Task: estimate the DFT-HSE06 result for Al on Si's site next to Y on Hf's site in HfSiO4 in I41/amd (remark: the host may rearrange around Al_Si–Y_Hf(+1)).
Answer: (-1/+1) thermodynamic transition level above the valence band edge 0.47 eV and (-1/+1) thermodynamic transition level below the conduction band edge 6.77 eV